Calculated properties

formula & space group & functional & remark & net moment [μB/atom] \\
\hline
NbSiO4 & Pnma & DFT (r2SCAN) & - & 0.00 \\
PdHfTe2 & Pmna & r²SCAN+rVV10 & - & 0.00 \\
Mg$_2$Ni$_3$P & R-3m & DFT (r2SCAN) & - & 0.00 \\
C40 VSi$_2$ & P6$_4$22 & DFT (r2SCAN) & the magnetic order is undecided & 0.07 \\
FeHg$_7$As$_8$P$_8$ & P1 & r²SCAN+rVV10 & the magnetic order is undecided & 0.09 \\
A15 Nb3Pb & Pm-3n & DFT (r2SCAN) & - & 0.08 \\
SrCaPb & Pnma & optB86b-vdW & - & 0.00 \\
Ca$_2$MnF$_6$ & I4/mmm & r²SCAN+U+rVV10 & - & 0.00 \\
P$_2$O$_5$ & Fdd2 & DFT (r2SCAN) & - & 0.00 \\
Ti$_3$P & P4$_2$/n & DFT (r2SCAN) & - & 0.00 \\
Ag$_{13}$Zn$_2$ & C2/m & r²SCAN+rVV10 & - & 0.00 \\
Ag8Hg4FeGe3O16 & C2 & DFT (r2SCAN) & the magnetic order is undecided & 0.12 \\
La3Ni6Zn5 & Immm & DFT (r2SCAN) & - & 0.00 \\
Sc$_5$Sn$_3$ & P6$_3$/mcm & DFT (r2SCAN) & - & 0.00 \\
MoAs$_2$O$_6$ & Aea2 & r²SCAN+rVV10 & - & 0.00 \\
Ru$_3$Al$_2$Si$_4$ & Cmcm & DFT (r2SCAN) & - & 0.00 \\
Y$_{12}$Ni$_6$Ge & Im-3 & DFT (r2SCAN) & the magnetic order is undecided & 0.08 \\
Ba2TaN3 & C2/c & DFT (r2SCAN) & - & 0.00 \\
AgBi & Pmma & r²SCAN+rVV10 & - & 0.00 \\
NdFe5Ga7 & Imm2 & DFT (r2SCAN) & 4f moments left out & 0.92 \\
Co2Sn3Se3 & R-3 & DFT (r2SCAN) & - & 0.00 \\
Pr$_2$CoN$_3$ & Immm & r²SCAN+rVV10 & 4f moments left out & 0.35 \\
InAlN2 & P3m1 & r²SCAN+rVV10 & - & 0.00 \\
Mn$_4$Fe$_3$Al & Fmmm & DFT (r2SCAN) & - & 0.57 \\
AgZnGaS$_3$ & I-42d & hybrid DFT (HSE06) & - & 0.00 \\
LiHf2Al5 & Pbam & DFT (r2SCAN) & - & 0.00 \\
TiNi$_3$Si$_2$ & C2/m & DFT (r2SCAN) & - & 0.00 \\
Gd$_3$Pd$_5$ & Cmcm & DFT-PBEsol & the magnetic order is undecided & 0.89 \\
V$_2$Ru$_3$Si & Cmmm & DFT (r2SCAN) & - & 0.27 \\
CoGa6Ge2 & P-62m & DFT (r2SCAN) & - & 0.00 \\
BaCr$_2$O$_4$ & Pmmn & r²SCAN+U & - & 0.00 \\
Sc$_7$SbS$_5$ & Cmcm & DFT (r2SCAN) & - & 0.00 \\